Relaxed structures from a DFT study of Ta on Ni's site at the 1/2⟨110⟩ edge dislocation in Ni (Fm-3m)

They can include metastable forms and reference structures, such as a clean host or a free molecule. Learned potentials proposed many of the starting structures, and made any amorphous part.

The defect in the dipole's cell (Ni743Ta, net moment 474.2 μB), relaxed in RPBE with the first 506 atoms held:
744
Lattice="39.1815 0 0 0.065 24.6281 2.177 0 0 8.7077" pbc="T T T"
Ni 5.108 1.244 0.644
Ni 7.734 1.296 0.631
Ni 10.379 1.299 0.629
Ni 13.014 1.258 0.639
Ni 28.683 6.847 0.636
Ni 23.668 6.92 0.636
Ni 26.174 6.865 0.636
Ni 31.193 6.863 0.636
Ni 33.701 6.915 0.635
Ni 21.172 7.009 0.636
Ni 36.202 7.001 0.634
Ni 18.698 7.128 0.649
Ni 38.684 7.111 0.64
Ni 36.464 0.9 0.699
Ni 18.248 1.038 0.679
Ni 39.068 1.021 0.682
Ni 2.495 1.144 0.663
Ni 15.633 1.165 0.658
Ni 1.95 7.242 0.672
Ni 16.267 7.271 0.694
Ni 4.35 7.377 0.751
Ni 13.881 7.39 0.792
Ni 6.726 7.414 0.866
Ni 9.112 7.386 0.933
Ni 11.504 7.396 0.901
Ni 17.029 3.124 1.344
Ni 3.725 3.226 1.322
Ni 14.4 3.247 1.309
Ni 6.372 3.305 1.284
Ni 9.052 3.316 1.261
Ni 11.738 3.307 1.273
Ni 35.106 2.874 1.392
Ni 19.637 2.994 1.37
Ni 37.691 2.981 1.375
Ni 1.107 3.103 1.352
Ni 24.971 8.947 1.364
Ni 27.45 8.913 1.356
Ni 29.931 8.911 1.356
Ni 32.411 8.943 1.363
Ni 22.498 9.021 1.375
Ni 34.887 9.013 1.372
Ni 20.04 9.131 1.393
Ni 37.35 9.117 1.386
Ni 0.614 9.246 1.412
Ni 17.6 9.268 1.424
Ni 3.046 9.382 1.454
Ni 15.171 9.404 1.471
Ni 5.475 9.473 1.51
Ni 12.743 9.474 1.529
Ni 37.196 15.342 1.452
Ni 0.458 15.472 1.48
Ni 17.768 15.489 1.479
Ni 2.919 15.581 1.495
Ni 15.308 15.595 1.495
Ni 5.393 15.655 1.505
Ni 7.874 15.692 1.512
Ni 10.355 15.694 1.513
Ni 12.835 15.663 1.506
Ni 7.901 9.487 1.557
Ni 10.321 9.48 1.565
Ni 7.706 5.32 1.839
Ni 10.4 5.315 1.826
Ni 4.979 5.29 1.928
Ni 13.115 5.297 1.888
Ni 18.449 5.08 2.047
Ni 2.304 5.186 2.016
Ni 15.824 5.208 1.991
Ni 26.131 4.813 2.101
Ni 28.675 4.793 2.104
Ni 31.219 4.811 2.102
Ni 23.583 4.872 2.093
Ni 33.765 4.868 2.095
Ni 21.026 4.964 2.076
Ni 36.318 4.956 2.081
Ni 38.884 5.065 2.058
Ni 33.618 11.035 2.101
Ni 21.322 11.14 2.126
Ni 36.073 11.129 2.122
Ni 38.519 11.255 2.146
Ni 6.521 23.87 2.143
Ni 9.123 23.899 2.14
Ni 11.729 23.88 2.143
Ni 18.88 11.273 2.152
Ni 1.777 11.389 2.175
Ni 16.441 11.41 2.183
Ni 4.22 11.498 2.208
Ni 13.998 11.509 2.219
Ni 6.668 11.551 2.242
Ni 38.304 17.478 2.225
Ni 1.602 17.592 2.234
Ni 16.632 17.608 2.233
Ni 4.101 17.68 2.233
Ni 6.608 17.737 2.232
Ni 11.627 17.743 2.233
Ni 14.134 17.693 2.233
Ni 9.118 17.758 2.233
Ni 37.903 23.568 2.189
Ni 1.325 23.69 2.171
Ni 16.931 23.709 2.169
Ni 3.924 23.797 2.155
Ni 14.329 23.814 2.152
Ni 9.111 11.559 2.261
Ni 11.552 11.55 2.251
Ni 1.19 1.083 2.85
Ni 16.941 1.103 2.846
Ni 3.801 1.199 2.83
Ni 14.324 1.217 2.825
Ni 6.419 1.277 2.813
Ni 9.055 1.302 2.806
Ni 11.7 1.285 2.81
Ni 29.938 6.85 2.813
Ni 24.92 6.888 2.813
Ni 27.428 6.852 2.813
Ni 32.447 6.885 2.813
Ni 22.418 6.961 2.812
Ni 34.953 6.954 2.812
Ni 19.931 7.065 2.817
Ni 37.446 7.053 2.812
Ni 0.732 7.174 2.829
Ni 17.476 7.196 2.843
Ni 37.765 0.959 2.868
Ni 3.156 7.313 2.882
Ni 15.07 7.342 2.914
Ni 37.253 13.266 2.881
Ni 0.512 13.399 2.909
Ni 17.709 13.417 2.911
Ni 2.961 13.516 2.931
Ni 15.26 13.531 2.935
Ni 5.305 19.762 2.947
Ni 7.85 19.805 2.942
Ni 10.393 19.809 2.942
Ni 12.938 19.773 2.947
Ni 5.539 7.412 2.986
Ni 12.693 7.405 3.028
Ni 5.42 13.593 2.951
Ni 7.882 13.627 2.967
Ni 10.342 13.628 2.97
Ni 12.802 13.6 2.956
Ni 0.195 19.583 2.977
Ni 2.755 19.685 2.958
Ni 15.489 19.701 2.958
Ni 7.917 7.398 3.088
Ni 10.31 7.385 3.107
Ni 7.709 3.316 3.446
Ni 10.396 3.313 3.439
Ni 38.988 3.041 3.541
Ni 18.335 3.058 3.535
Ni 2.413 3.166 3.515
Ni 15.718 3.189 3.505
Ni 5.044 3.275 3.48
Ni 13.074 3.287 3.467
Ni 26.21 8.926 3.536
Ni 28.69 8.908 3.532
Ni 31.171 8.923 3.536
Ni 23.733 8.979 3.546
Ni 33.65 8.973 3.544
Ni 33.817 2.83 3.576
Ni 20.934 2.935 3.558
Ni 36.397 2.925 3.561
Ni 21.267 9.072 3.56
Ni 36.121 9.061 3.555
Ni 18.818 9.197 3.583
Ni 38.576 9.179 3.574
Ni 1.832 9.315 3.608
Ni 16.385 9.34 3.623
Ni 38.416 15.409 3.645
Ni 3.975 21.765 3.647
Ni 6.55 21.832 3.638
Ni 11.697 21.841 3.638
Ni 14.274 21.78 3.647
Ni 9.123 21.859 3.636
Ni 4.26 9.437 3.658
Ni 13.957 9.45 3.677
Ni 6.689 9.487 3.714
Ni 9.111 9.482 3.743
Ni 11.531 9.481 3.729
Ni 1.686 15.53 3.666
Ni 16.54 15.546 3.665
Ni 4.155 15.623 3.677
Ni 14.072 15.634 3.678
Ni 6.633 15.678 3.686
Ni 9.115 15.697 3.69
Ni 11.595 15.683 3.687
Ni 37.983 21.548 3.684
Ni 1.394 21.666 3.663
Ni 16.857 21.684 3.663
Ni 9.055 5.318 4.001
Ni 11.751 5.312 4.023
Ni 6.346 5.315 4.052
Ni 14.48 5.262 4.12
Ni 19.742 5.019 4.241
Ni 37.598 5.008 4.248
Ni 0.997 5.125 4.218
Ni 17.145 5.144 4.201
Ni 3.63 5.245 4.156
Ni 24.858 4.838 4.275
Ni 27.404 4.798 4.28
Ni 29.947 4.797 4.28
Ni 32.491 4.835 4.277
Ni 22.306 4.915 4.263
Ni 35.04 4.909 4.266
Ni 34.847 11.077 4.288
Ni 20.1 11.204 4.315
Ni 37.297 11.19 4.31
Ni 0.557 11.322 4.337
Ni 17.661 11.343 4.344
Ni 2.625 23.747 4.339
Ni 5.222 23.839 4.325
Ni 15.63 23.765 4.337
Ni 7.821 23.89 4.318
Ni 10.426 23.895 4.318
Ni 13.029 23.852 4.323
Ni 2.998 11.449 4.368
Ni 5.444 11.532 4.402
Ni 12.774 11.536 4.413
Ni 15.22 11.467 4.377
Ni 7.89 11.559 4.431
Ni 10.331 11.557 4.436
Ni 0.359 17.538 4.409
Ni 2.849 17.64 4.411
Ni 5.354 17.713 4.409
Ni 12.881 17.723 4.41
Ni 15.385 17.654 4.41
Ni 7.863 17.752 4.409
Ni 10.373 17.755 4.41
Ni 36.598 23.506 4.375
Ni 18.234 23.647 4.355
Ni 39.206 23.63 4.357
Ni 18.248 1.038 5.032
Ni 39.068 1.021 5.036
Ni 2.495 1.144 5.017
Ni 5.109 1.244 4.998
Ni 15.633 1.165 5.012
Ni 7.734 1.296 4.985
Ni 10.379 1.299 4.983
Ni 13.014 1.258 4.993
Ni 28.683 6.847 4.99
Ni 23.668 6.92 4.989
Ni 26.174 6.865 4.99
Ni 31.193 6.863 4.99
Ni 33.701 6.915 4.989
Ni 21.172 7.009 4.99
Ni 36.202 7.001 4.988
Ni 18.698 7.128 5.003
Ni 38.684 7.111 4.994
Ni 1.95 7.242 5.026
Ni 16.267 7.271 5.048
Ni 36.033 13.2 5.043
Ni 36.464 0.9 5.053
Ni 4.35 7.376 5.105
Ni 13.881 7.39 5.146
Ni 18.93 13.349 5.075
Ni 38.473 13.333 5.073
Ni 1.735 13.461 5.097
Ni 16.486 13.479 5.1
Ni 4.189 13.56 5.118
Ni 6.651 13.615 5.137
Ni 9.112 13.63 5.148
Ni 11.572 13.618 5.142
Ni 14.032 13.571 5.123
Ni 1.477 19.636 5.143
Ni 4.031 19.727 5.128
Ni 14.212 19.741 5.128
Ni 16.768 19.653 5.144
Ni 6.578 19.788 5.12
Ni 9.122 19.812 5.119
Ni 11.665 19.796 5.121
Ni 6.726 7.414 5.22
Ni 38.089 19.525 5.168
Ni 9.112 7.386 5.287
Ni 11.504 7.395 5.255
Ni 6.372 3.305 5.638
Ni 9.051 3.316 5.615
Ni 11.738 3.307 5.626
Ni 35.106 2.874 5.746
Ni 19.637 2.994 5.724
Ni 37.691 2.981 5.728
Ni 1.107 3.103 5.706
Ni 17.029 3.124 5.698
Ni 3.725 3.226 5.675
Ni 14.4 3.247 5.663
Ni 24.971 8.947 5.717
Ni 27.45 8.913 5.71
Ni 29.931 8.911 5.71
Ni 32.411 8.943 5.716
Ni 22.498 9.021 5.729
Ni 34.887 9.013 5.726
Ni 20.04 9.131 5.746
Ni 37.35 9.117 5.739
Ni 0.614 9.246 5.765
Ni 17.6 9.268 5.778
Ni 3.046 9.382 5.808
Ni 15.171 9.404 5.825
Ni 37.196 15.342 5.806
Ni 0.458 15.472 5.834
Ni 17.768 15.489 5.833
Ni 2.919 15.581 5.849
Ni 15.308 15.595 5.849
Ni 0.1 21.609 5.85
Ni 2.686 21.719 5.832
Ni 15.564 21.736 5.831
Ni 5.263 21.803 5.819
Ni 12.985 21.815 5.818
Ni 7.837 21.851 5.813
Ni 10.41 21.855 5.814
Ni 5.475 9.473 5.864
Ni 7.901 9.487 5.911
Ni 10.321 9.48 5.919
Ni 12.743 9.474 5.883
Ni 5.393 15.655 5.858
Ni 7.874 15.692 5.866
Ni 10.355 15.694 5.867
Ni 12.835 15.663 5.86
Ni 7.706 5.32 6.193
Ni 10.4 5.315 6.18
Ni 13.115 5.297 6.241
Ni 15.824 5.208 6.345
Ni 4.98 5.29 6.282
Ni 23.583 4.872 6.447
Ni 33.765 4.868 6.449
Ni 21.026 4.964 6.43
Ni 36.318 4.956 6.435
Ni 18.449 5.08 6.401
Ni 38.884 5.065 6.412
Ni 2.304 5.186 6.37
Ni 26.131 4.813 6.455
Ni 28.675 4.793 6.458
Ni 31.219 4.811 6.456
Ni 33.618 11.035 6.455
Ni 21.322 11.14 6.479
Ni 36.073 11.129 6.476
Ni 18.88 11.273 6.506
Ni 38.519 11.255 6.5
Ni 1.777 11.389 6.529
Ni 16.441 11.41 6.537
Ni 37.903 23.568 6.542
Ni 1.325 23.69 6.525
Ni 16.931 23.709 6.523
Ni 3.924 23.797 6.508
Ni 14.329 23.814 6.506
Ni 6.521 23.87 6.497
Ni 9.123 23.899 6.494
Ni 11.729 23.88 6.496
Ni 4.22 11.498 6.562
Ni 13.998 11.509 6.572
Ni 6.668 11.551 6.596
Ni 9.111 11.559 6.614
Ni 11.552 11.55 6.605
Ni 38.304 17.478 6.579
Ni 1.602 17.592 6.588
Ni 16.632 17.608 6.587
Ni 4.101 17.68 6.587
Ni 6.608 17.737 6.586
Ni 11.627 17.743 6.587
Ni 14.134 17.693 6.587
Ni 9.118 17.758 6.587
Ni 37.765 0.959 7.222
Ni 1.19 1.083 7.204
Ni 16.941 1.103 7.2
Ni 3.801 1.199 7.184
Ni 14.324 1.217 7.179
Ni 6.419 1.277 7.167
Ni 9.056 1.302 7.16
Ni 11.699 1.285 7.164
Ni 29.938 6.85 7.167
Ni 24.92 6.888 7.167
Ni 27.428 6.852 7.167
Ni 32.447 6.885 7.167
Ni 22.418 6.961 7.166
Ni 34.953 6.954 7.166
Ni 19.931 7.065 7.171
Ni 37.446 7.053 7.167
Ni 0.732 7.174 7.183
Ni 17.476 7.196 7.197
Ni 3.156 7.313 7.236
Ni 37.253 13.266 7.235
Ni 15.07 7.342 7.268
Ni 5.539 7.412 7.34
Ni 0.512 13.399 7.263
Ni 17.709 13.417 7.265
Ni 2.961 13.516 7.285
Ni 15.26 13.531 7.289
Ni 5.42 13.593 7.305
Ni 7.882 13.627 7.321
Ni 10.342 13.628 7.324
Ni 12.802 13.6 7.31
Ni 0.195 19.583 7.331
Ni 2.755 19.685 7.312
Ni 15.489 19.701 7.312
Ni 5.305 19.762 7.3
Ni 7.85 19.805 7.296
Ni 10.393 19.809 7.296
Ni 12.938 19.773 7.301
Ni 7.917 7.398 7.442
Ni 12.694 7.405 7.382
Ni 10.31 7.385 7.461
Ni 5.044 3.275 7.834
Ni 7.709 3.316 7.8
Ni 10.396 3.314 7.793
Ni 13.074 3.287 7.821
Ni 33.817 2.83 7.93
Ni 20.934 2.935 7.912
Ni 36.397 2.925 7.915
Ni 38.988 3.041 7.895
Ni 18.335 3.058 7.889
Ni 2.413 3.167 7.869
Ni 15.718 3.19 7.859
Ni 26.21 8.926 7.89
Ni 28.69 8.908 7.886
Ni 31.171 8.923 7.89
Ni 23.733 8.979 7.9
Ni 33.65 8.973 7.898
Ni 21.267 9.072 7.914
Ni 36.121 9.061 7.909
Ni 18.818 9.197 7.937
Ni 38.576 9.179 7.928
Ni 1.832 9.315 7.962
Ni 16.385 9.34 7.977
Ni 4.26 9.437 8.012
Ni 13.957 9.45 8.031
Ni 38.416 15.409 7.999
Ni 1.686 15.53 8.02
Ni 16.54 15.546 8.019
Ni 4.155 15.623 8.031
Ni 14.072 15.634 8.032
Ni 6.633 15.678 8.04
Ni 9.115 15.697 8.045
Ni 11.595 15.683 8.042
Ni 37.984 21.548 8.038
Ni 1.394 21.666 8.017
Ni 16.857 21.684 8.016
Ni 3.975 21.765 8.001
Ni 6.55 21.832 7.992
Ni 11.697 21.841 7.992
Ni 14.274 21.78 8.001
Ni 9.123 21.859 7.99
Ni 6.689 9.487 8.068
Ni 9.111 9.482 8.098
Ni 11.531 9.481 8.083
Ni 6.346 5.315 8.406
Ni 9.054 5.318 8.355
Ni 11.751 5.312 8.377
Ni 3.63 5.245 8.51
Ni 14.48 5.262 8.474
Ni 24.858 4.838 8.629
Ni 27.404 4.798 8.634
Ni 29.947 4.797 8.635
Ni 32.491 4.835 8.631
Ni 22.306 4.915 8.617
Ni 35.04 4.909 8.62
Ni 19.742 5.019 8.595
Ni 37.598 5.008 8.602
Ni 0.997 5.125 8.572
Ni 17.145 5.144 8.556
Ni 34.847 11.077 8.642
Ni 20.1 11.204 8.669
Ni 37.297 11.19 8.664
Ni 0.557 11.322 8.691
Ni 17.661 11.343 8.698
Ni 2.998 11.449 8.722
Ni 15.22 11.467 8.731
Ni 36.598 23.506 8.729
Ni 18.234 23.647 8.709
Ni 39.206 23.63 8.711
Ni 2.625 23.747 8.694
Ni 5.222 23.839 8.679
Ni 15.63 23.765 8.691
Ni 7.821 23.89 8.672
Ni 10.426 23.895 8.672
Ni 13.029 23.852 8.677
Ni 5.444 11.532 8.757
Ni 12.774 11.536 8.767
Ni 7.89 11.559 8.785
Ni 10.331 11.557 8.79
Ni 0.359 17.538 8.763
Ni 2.85 17.64 8.765
Ni 5.354 17.713 8.763
Ni 12.881 17.723 8.764
Ni 15.385 17.654 8.764
Ni 7.863 17.752 8.763
Ni 10.373 17.755 8.764
Ni 36.033 13.2 9.397
Ni 18.93 13.349 9.429
Ni 38.473 13.333 9.427
Ni 1.735 13.461 9.452
Ni 16.486 13.479 9.454
Ni 4.189 13.56 9.472
Ni 6.651 13.615 9.491
Ni 9.112 13.63 9.502
Ni 11.572 13.618 9.496
Ni 14.032 13.571 9.477
Ni 38.089 19.525 9.522
Ni 1.477 19.636 9.497
Ni 4.031 19.727 9.482
Ni 14.212 19.741 9.482
Ni 16.768 19.653 9.498
Ni 6.578 19.788 9.475
Ni 9.121 19.812 9.473
Ni 11.665 19.796 9.475
Ni 0.1 21.609 10.204
Ni 2.686 21.719 10.186
Ni 15.564 21.736 10.185
Ni 5.263 21.803 10.173
Ni 12.985 21.815 10.173
Ni 7.837 21.851 10.168
Ni 10.41 21.855 10.168
Ni 26.059 0.734 0.717
Ni 28.665 0.707 0.719
Ni 31.275 0.738 0.725
Ni 23.451 0.814 0.714
Ni 33.868 0.799 0.714
Ni 20.853 0.914 0.697
Ni 24.808 2.799 1.401
Ni 27.382 2.752 1.405
Ni 29.955 2.752 1.407
Ni 32.529 2.795 1.403
Ni 22.226 2.884 1.389
Ni 25.065 15.114 1.352
Ni 32.339 15.123 1.354
Ni 22.64 15.218 1.41
Ni 34.766 15.209 1.409
Ni 20.211 15.356 1.453
Ni 26.304 17.147 2.016
Ni 28.718 17.192 1.953
Ni 31.095 17.183 1.995
Ni 23.773 11.04 2.105
Ni 26.234 10.984 2.086
Ni 28.696 10.969 2.077
Ni 31.157 10.983 2.084
Ni 23.94 17.222 2.109
Ni 33.467 17.216 2.109
Ni 35.862 17.346 2.19
Ni 21.549 17.358 2.191
Ni 19.109 17.493 2.225
Ni 27.401 23.314 2.225
Ni 30.079 23.333 2.239
Ni 24.742 23.387 2.228
Ni 32.684 23.355 2.222
Ni 35.295 23.449 2.207
Ni 22.144 23.462 2.204
Ni 19.535 23.585 2.187
Ni 27.479 13.034 2.794
Ni 29.921 13.038 2.792
Ni 25.032 13.064 2.82
Ni 32.367 13.064 2.817
Ni 27.361 0.711 2.891
Ni 29.964 0.708 2.896
Ni 24.76 0.76 2.89
Ni 32.57 0.76 2.898
Ni 35.165 0.847 2.884
Ni 22.155 0.857 2.883
Ni 19.551 0.976 2.865
Ni 34.812 13.143 2.85
Ni 22.588 13.151 2.852
Ni 20.149 13.281 2.884
Ni 20.624 19.48 3.009
Ni 36.796 19.465 3.009
Ni 18.045 19.599 2.977
Ni 34.162 19.349 3.073
Ni 23.251 19.36 3.066
Ni 25.947 19.28 3.197
Ni 28.773 19.284 3.242
Ni 31.458 19.286 3.164
Ni 26.283 15.094 3.52
Ni 28.701 15.106 3.489
Ni 31.124 15.11 3.505
Ni 28.668 2.745 3.582
Ni 23.519 2.835 3.572
Ni 26.095 2.769 3.58
Ni 31.241 2.766 3.582
Ni 23.855 15.161 3.56
Ni 33.551 15.156 3.559
Ni 21.428 15.286 3.611
Ni 35.979 15.274 3.61
Ni 18.993 15.425 3.645
Ni 24.675 21.334 3.744
Ni 32.749 21.324 3.742
Ni 22.052 21.439 3.709
Ni 35.378 21.425 3.71
Ni 19.446 21.565 3.684
Ni 27.372 21.27 3.751
Ni 30.098 21.294 3.774
Ni 27.51 17.209 4.119
Ni 29.906 17.199 4.135
Ni 25.128 17.181 4.232
Ni 32.279 17.187 4.229
Ni 25.003 11.006 4.272
Ni 27.465 10.973 4.257
Ni 29.926 10.973 4.255
Ni 32.388 11.004 4.269
Ni 22.546 11.085 4.292
Ni 22.753 17.287 4.335
Ni 34.659 17.276 4.333
Ni 20.337 17.428 4.39
Ni 37.077 17.414 4.389
Ni 17.875 17.553 4.408
Ni 26.081 23.318 4.39
Ni 28.726 23.292 4.394
Ni 31.376 23.328 4.41
Ni 23.45 23.408 4.394
Ni 33.99 23.397 4.393
Ni 20.84 23.523 4.374
Ni 26.256 13.043 4.984
Ni 28.7 13.036 4.967
Ni 31.144 13.046 4.978
Ni 23.809 13.101 5.013
Ni 33.59 13.096 5.01
Ni 21.368 13.213 5.046
Ni 26.06 0.731 5.07
Ni 28.663 0.705 5.073
Ni 31.265 0.726 5.074
Ni 23.46 0.803 5.063
Ni 33.867 0.798 5.068
Ni 20.856 0.913 5.051
Ni 21.933 19.419 5.213
Ni 35.487 19.404 5.211
Ni 19.332 19.541 5.168
Ni 24.57 19.309 5.3
Ni 32.81 19.309 5.301
Ni 27.367 19.28 5.378
Ni 30.134 19.28 5.383
Ni 22.228 2.882 5.742
Ni 25.068 15.123 5.712
Ni 27.495 15.109 5.672
Ni 29.915 15.107 5.666
Ni 32.338 15.124 5.708
Ni 24.807 2.798 5.753
Ni 27.382 2.752 5.758
Ni 29.955 2.751 5.759
Ni 32.528 2.793 5.756
Ni 22.642 15.219 5.764
Ni 34.766 15.209 5.763
Ni 20.212 15.357 5.807
Ni 18.149 21.627 5.85
Ni 26.027 21.289 5.916
Ni 28.727 21.275 5.932
Ni 31.422 21.301 5.941
Ni 23.366 21.381 5.905
Ni 34.066 21.369 5.902
Ni 20.748 21.502 5.873
Ni 36.683 21.486 5.873
Ni 26.32 17.186 6.329
Ni 28.712 17.206 6.274
Ni 26.233 10.984 6.439
Ni 28.696 10.968 6.43
Ni 31.158 10.983 6.437
Ni 31.092 17.185 6.354
Ni 23.773 11.04 6.458
Ni 23.949 17.223 6.468
Ni 33.466 17.217 6.462
Ni 35.861 17.346 6.544
Ni 21.553 17.358 6.545
Ni 19.536 23.585 6.542
Ni 19.111 17.493 6.578
Ni 27.402 23.316 6.559
Ni 30.044 23.3 6.58
Ni 24.773 23.354 6.57
Ni 32.682 23.355 6.579
Ni 35.294 23.449 6.561
Ni 22.147 23.461 6.56
Ni 27.479 13.034 7.147
Ni 29.924 13.032 7.145
Ni 27.361 0.714 7.25
Ni 24.758 0.766 7.245
Ni 32.566 0.758 7.248
Ni 35.165 0.846 7.238
Ni 22.158 0.856 7.234
Ni 19.552 0.975 7.219
Ni 25.03 13.063 7.173
Ni 32.368 13.065 7.17
Ni 34.813 13.143 7.204
Ni 22.587 13.152 7.206
Ni 20.149 13.281 7.238
Ni 29.968 0.714 7.251
Ni 18.045 19.599 7.33
Ni 34.164 19.349 7.424
Ni 23.26 19.359 7.434
Ni 20.625 19.48 7.362
Ni 36.797 19.465 7.362
Ni 25.984 19.287 7.5
Ni 28.735 19.276 7.538
Ni 31.452 19.286 7.533
Ni 28.713 15.087 7.837
Ni 28.669 2.747 7.937
Ni 23.517 2.838 7.926
Ni 26.095 2.771 7.934
Ni 31.242 2.769 7.936
Ni 26.276 15.097 7.862
Ni 31.127 15.111 7.86
Ni 23.853 15.163 7.915
Ni 33.552 15.157 7.913
Ni 21.428 15.287 7.965
Ni 35.98 15.274 7.963
Ni 18.993 15.425 7.999
Ni 19.446 21.565 8.038
Ni 24.7 21.325 8.09
Ni 27.377 21.301 8.107
Ni 30.067 21.28 8.119
Ni 32.748 21.323 8.098
Ni 22.055 21.437 8.065
Ni 35.378 21.425 8.064
Ni 27.517 17.162 8.439
Ni 29.894 17.2 8.487
Ni 25.002 11.005 8.626
Ni 27.465 10.972 8.61
Ni 29.927 10.97 8.609
Ni 32.388 11.004 8.623
Ni 22.546 11.085 8.645
Ni 25.144 17.194 8.586
Ni 32.276 17.187 8.583
Ni 22.758 17.288 8.689
Ni 34.657 17.277 8.687
Ni 20.338 17.428 8.743
Ni 37.077 17.414 8.743
Ni 23.459 23.403 8.741
Ni 33.989 23.396 8.746
Ni 20.841 23.521 8.727
Ni 17.875 17.552 8.761
Ni 26.082 23.332 8.753
Ni 28.727 23.306 8.758
Ni 31.365 23.32 8.756
Ni 26.256 13.043 9.335
Ni 28.701 13.03 9.32
Ni 31.145 13.044 9.332
Ni 23.807 13.098 9.366
Ni 33.591 13.096 9.364
Ni 21.367 13.213 9.399
Ni 19.327 19.541 9.521
Ni 32.835 19.306 9.648
Ni 21.915 19.417 9.562
Ni 35.493 19.405 9.564
Ni 24.606 19.318 9.652
Ni 30.096 19.281 9.732
Ta 27.361 19.27 9.753
Ni 27.495 15.096 10.022
Ni 29.915 15.102 10.016
Ni 20.746 21.502 10.227
Ni 36.684 21.487 10.227
Ni 18.148 21.627 10.204
Ni 25.994 21.331 10.294
Ni 28.758 21.313 10.311
Ni 31.423 21.297 10.285
Ni 23.363 21.381 10.253
Ni 34.069 21.37 10.257
